First-principles data

| Formula | Symmetry | Functional | Result |
|---|---|---|---|
| ordered Hg0.25Cd0.75Te | P-4m2, tetragonal | r2SCAN+rVV10 | rms displacement of Hg along c at 298 K 0.215 Å; u_rms of Hg perpendicular to c at 298 K 0.193 Å; rms displacement of Cd along c at 298 K 0.160 Å; u_rms of Cd perpendicular to c at 298 K 0.160 Å; rms displacement of Te along c at 298 K 0.141 Å; u_rms of Te perpendicular to c at 298 K 0.140 Å |
| SrSnS3 | Cmcm, orthorhombic | DFT-r2SCAN | rms vibrational amplitude of Sr in the a direction at 298 K 0.092 Å; square root of the b-axis mean-square displacement of Sr at 298 K 0.115 Å; rms displacement of Sr along c at 298 K 0.103 Å; rms vibrational amplitude of Sn in the a direction at 298 K 0.085 Å; square root of the b-axis mean-square displacement of Sn at 298 K 0.094 Å; rms displacement of Sn along c at 298 K 0.085 Å |
| Zr2N2Se | P63/mmc | DFT-r2SCAN | rms displacement of Zr along c at 298 K 0.059 Å; u_rms of Zr perpendicular to c at 298 K 0.059 Å; rms displacement of N along c at 298 K 0.067 Å; u_rms of N perpendicular to c at 298 K 0.070 Å; rms displacement of Se along c at 298 K 0.067 Å; u_rms of Se perpendicular to c at 298 K 0.069 Å |
| LiCaAs | Pnma, orthorhombic | DFT-r2SCAN | rms vibrational amplitude of Li in the a direction at 298 K 0.134 Å; square root of the b-axis mean-square displacement of Li at 298 K 0.114 Å; rms displacement of Li along c at 298 K 0.117 Å; rms vibrational amplitude of Ca in the a direction at 298 K 0.093 Å; square root of the b-axis mean-square displacement of Ca at 298 K 0.098 Å; rms displacement of Ca along c at 298 K 0.106 Å |
| Zn3V2O8 (zinc orthovanadate) | Cmce, orthorhombic | DFT-r2SCAN | rms vibrational amplitude of O in the a direction at 298 K 0.087 Å; square root of the b-axis mean-square displacement of O at 298 K 0.085 Å; rms displacement of O along c at 298 K 0.085 Å |
| matlockite-type terbium oxychloride | - | DFT-r2SCAN | rms displacement of Tb along c at 298 K 0.081 Å; u_rms of Tb perpendicular to c at 298 K 0.069 Å; rms displacement of O along c at 298 K 0.093 Å; u_rms of O perpendicular to c at 298 K 0.070 Å; rms displacement of Cl along c at 298 K 0.098 Å; u_rms of Cl perpendicular to c at 298 K 0.113 Å |
| KAlBr4 | Pnna | r2SCAN+rVV10 | rms vibrational amplitude of Br in the a direction at 298 K 0.178 Å; square root of the b-axis mean-square displacement of Br at 298 K 0.204 Å; rms displacement of Br along c at 298 K 0.191 Å |
| Ba2La(CO3)3F | P21/m, monoclinic | DFT-r2SCAN | rms vibrational amplitude of F in the a direction at 298 K 0.115 Å; square root of the b-axis mean-square displacement of F at 298 K 0.130 Å; rms displacement of F along c at 298 K 0.103 Å |